DFT results

Q: What does r²SCAN+rVV10 give for the band of the skeletal bend at N bonded to two C and Hf (mixed with the skeletal bend at Hf bonded to five N; the higher in wavenumber of 2 such; 2 modes per cell) at the reacting site after the step N-H* + Hf(NEtMe)4 → N-Hf(NEtMe)3* + HNEtMe on α-cristobalite SiO2(101) with 4.9 NH2 per nm² (1.6 nm² cell) (remark: such values missed their lab check in r2SCAN+rVV10; one of several forms of this termination; the product may have lower forms)?
A: The intensity-weighted band centre (harmonic) is 423 cm-1 and the harmonic frequency with H replaced by D is 369 cm-1.

Task: estimate the GGA-PBEsol result for Cu [Fm-3m] (in uniaxial strain normal to (111), lateral lattice held) (remark: past the first instability in r2SCAN).
Answer: true tensile stress σ at ε = 18% 25.2 GPa, true tensile stress σ at ε = 21% 25.8 GPa, true tensile stress σ at ε = 24% 25.9 GPa, true tensile stress σ at ε = 27% 25.5 GPa and true tensile stress σ at ε = 30% 24.7 GPa

Task: estimate the RPBE//rev-vdW-DF2 result for CHNH$_2$* → NH$_2$* + CH* on Ni(111) (remark: not checked against measurements).
Answer: ΔE$_{rxn}$ (species adsorbed separately) -0.42 eV

Q: What does a collision-limit estimate on CCSD(T)//PBE0-D3(BJ) give for the gas-phase reaction Hf(iPr)Cl3 → HfCl3 + iPr (remark: not checked against measurements)?
A: The upper-limit estimate of log10(k$_∞$ / s⁻¹) at T = 200 °C is -12.8, the upper-limit estimate of log10(k$_∞$ / s⁻¹) at T = 300 °C is -7.2 and the upper-limit estimate of log10(k$_∞$ / s⁻¹) at T = 400 °C is -3.4.

Q: What does PBE0-D3(BJ)/SMD//B3LYP-D4 give for OH⁻ attack on a SiH(GeH$_3$)$_2$-GeH$_3$ cluster representing SiGe with Si–Ge bond rupture in aqueous medium (3 further explicit waters, etchant at 1 mol/L, associative path) (remark: this method missed its lab check; no saddle was found, so a constrained structure stands in for it)?
A: The Gibbs free energy of TS2 (Si–Ge bond cleavage) relative to the separated reactants at 25 °C is 56.6 kJ mol⁻¹.

Q: What does HSE06 + Boltzmann transport with a constant mean free path give for simple cubic antimony (r2SCAN structure) (remark: the same calculation in r2SCAN missed its lab check; without dispersion, so weakly bound layers or chains may lie too far apart; the lattice has imaginary phonons at 295 K in one or more functionals)?
A: The apparent carrier concentration from the magnitude of the mean Hall coefficient at 295 K is 38.9 ×10²² cm⁻³ and the Hall-effect mobility at 295 K per nm of carrier mean free path is 0.225 cm²/(V s).

Task: estimate the HSE06-D3//r²SCAN+rVV10 result for adsorbed HfCl$_4$ on clean In$_{0.5}$Ga$_{0.5}$As(110) (coverage 0.69 per nm², intact) (remark: the same calculation in r2SCAN+rVV10 missed its lab check; the alloy is an ordered stand-in).
Answer: adsorption energy, defined as E(adsorbate/surface) − E(surface) − E(free adsorbate) -1.56 eV

Q: What does GGA-PBEsol give for the band of the antisymmetric As-Cl stretch of Cl bonded to As (one mode per cell) at the reacting site after the step AsCl3(g) → AsCl2* + Cl* (at the two atoms of one dimer (bare Si and bare Si)) on Si(001)-(2×1) surface terminated with chlorine except at the reaction site (2.4 nm² cell) (remark: not checked against measurements; the product may have lower forms)?
A: The integrated IR absorption intensity per cell, polarised along the surface normal is 0.6 km/mol.

Task: estimate the r²SCAN+rVV10 result for polar orthorhombic (Pca21) Hf0.5Zr0.5O2 with Al on 6.25% of the cation sites and compensating vacancies on 1.56% of the O sites ((001) film at -2% biaxial strain, one quasi-random Hf15Zr15Al2O63 cell, single domain, axis 1 the long one and 3 along the polarization as counted from fluorite) (remark: not checked against measurements).
Answer: elastic constant C$_{44}$ 76 GPa, elastic constant C$_{55}$ 79 GPa and elastic constant C$_{66}$ 124 GPa

Task: estimate the r²SCAN+rVV10 result for the reaction [C4H9S]* + HfI4 → I* + [C4H9S]HfI3 at a full inhibitor layer of butanethiol (bound by BuSH → C4H9S* + ½ H2; 5.7 per nm²), less one molecule per cell, on clean (0001) surface of ruthenium (1.57 nm² cell) (remark: not checked against measurements; the separated products may be too high).
Answer: overall reaction energy, separated reactants to separated products 0.20 eV

Q: What does PBE0-D3(BJ)//ωB97X-D3(BJ) give for an intermediate of the gas-phase ligand exchange Ni(CH2CHCH2)Cp + AlH3 → NiHCp + AlH2(CH2CHCH2) (singlet, with both the old and the new bonds) (remark: not checked against measurements)?
A: The enthalpy relative to the separated reactants at 298 K is -98.9 kJ mol⁻¹.

Q: What does r²SCAN give for the Al$_{Ga}$–V$_{O}$ center in IGZO [P2/m] (Ga and Zn ordered in rows, charge +2, on the O site with 1 Ga at 1.94 Å and 3 In at 2.21 to 2.23 Å, atom: In with 5 O at 2.10 to 2.20 Å, 2.4 Å from the defect)?
A: The QTAIM atomic charge of In in the ground state is 1.88 e and the Bader charge difference Δq of In (defective minus pristine crystal) is -0.06 e.

Q: What does r²SCAN-D4//ωB97X-D3(BJ) give for the reaction GaF(OH)(g) → GaF(g) + OH(g) (remark: not checked against measurements)?
A: The BDE at 0 K is 2.03 eV.

Task: estimate the HSE result for L12 LiAl$_3$ (r2SCAN structure).
Answer: ρ₀λ product (constant mean free path approximation) 8.26 ×10⁻¹⁶ Ω m²

Task: estimate the PBE0-D3(BJ)//ωB97X-D3(BJ) result for gaseous ZrCl(NH2) (name: amidochlorozirconium) (remark: the singlet is spin-contaminated, so the true gap may differ much; a ground state's spin is unsure).
Answer: singlet energy relative to the triplet (without ZPE) 0.12 eV

Q: What does r²SCAN with spin–orbit coupling give for La$_2$TeI$_2$ [R$\bar{3}$m] (r2SCAN structure) (remark: without dispersion, so weakly bound layers or chains may lie too far apart)?
A: The a-axis ρ₀λ figure of merit in the constant-mean-free-path approximation is 24.6 ×10⁻¹⁶ Ω m², the c-axis ρ₀λ figure of merit in the constant-mean-free-path approximation is 7650 ×10⁻¹⁶ Ω m² and the resistivity scaling figure of merit ρλ (constant-λ approximation, from orientation-averaged σ) is 36.8 ×10⁻¹⁶ Ω m².

Task: estimate the transition-state theory on r²SCAN+rVV10 result for the reaction Al-N + H2 → Al-H + H-N of one molecule with one Al-N bond in AlN (amorphous) (at one 1.9 Å bond picked as typical, with the attacked Al bonded to 4 N, and the leaving N to 4 Al at angles of 112°, 116° and 121° to the bond) (remark: not checked against measurements; a learned potential made the glass; the attacked bond doesn't fully break; no tunnelling or back reaction).
Answer: log10(A/s⁻¹) at 25 °C (ZPE term included in A) 13.8, log10(A/s⁻¹) at 400 °C (ZPE term included in A) 13.3 and log10(A/s⁻¹) at 900 °C (ZPE term included in A) 13.1

Task: estimate the PBEsol ΔSCF on r²SCAN+rVV10 geometries result for SnO$_2$(110) (rutile, fluorinated, 4.7 terminal F nm⁻² + 4.7 bridging F nm⁻²) (remark: its lab check passed, but had no case like this; its calibration, in a metal, may not carry over).
Answer: binding energy E$_b$ of the 3d5/2 level of interior tin approximately 7 Å deep (with respect to the vacuum level, aligned to one measured peak) 494.28 eV

Q: What does PBEsol + defect scattering theory give for the point defect V$_{Si}$ in dinickel silicide [Pnma] (remark: not checked against measurements)?
A: The direction-averaged residual resistivity per atomic percent in the dilute limit is 18.4 μΩ cm per at.%.

Task: estimate the HSE06+rVV10 on r²SCAN+rVV10 geometries result for one Fe atom on free-standing monolayer h-BN with a single B vacancy whose 3 rim atoms are replaced by O (remark: not checked against measurements; assumes that the spin changes freely).
Answer: permeation barrier across the sheet, referenced to the landing site 2.67 eV

Q: What does RPBE//rev-vdW-DF2 give for BHBr* → BBr* + H* on Mo(321) (remark: not checked against measurements)?
A: The ΔE$_{rxn}$ (species adsorbed separately) is -0.82 eV.

Q: What does harmonic transition-state theory on RPBE//rev-vdW-DF2 give for H transfer from adsorbed CH$_2$ to the Mo/Si-terminated tetragonal MoSi$_2$(110) surface to give CH* and H*?
A: The log10 of the rate constant of the forward reaction in s⁻¹ at 200 °C is 11.7, the log10 of the rate constant of the forward reaction in s⁻¹ at 300 °C is 12.0, the log10 of the rate constant of the forward reaction in s⁻¹ at 400 °C is 12.2 and the lg(k$_{rev}$/s⁻¹) at 300 °C, site-normalised, unit coverages is 7.2.

Q: What does r²SCAN give for copper(I) phosphide [P6$_3$cm]?
A: The a is 6.908 Å and the lattice parameter c is 7.128 Å.
Experimentally, Cu3P (P63cm) has a = 6.95, c = 7.12 Å (hexagonal).

Q: What does r²SCAN + T-matrix and Boltzmann transport give for the point defect O$_{P}$ in 3C-gallium phosphide (charge -1, no free-carrier scattering, 1e20 defects/cm³, 300 K, relaxation-time approximation) (remark: this method missed its lab check on dopants that give free carriers; the defect's scattering is probably a little low)?
A: The frequency below which phonons carry 50% of the heat is 1.6 THz and the phonon mean free path at 50% cumulative thermal conductivity is 480 nm.